compound, symmetry, method, formation energy [eV/atom]
Li2AuF6 (lithium gold fluoride), "P42/mnm, tetragonal", DFT-r2SCAN, -2.03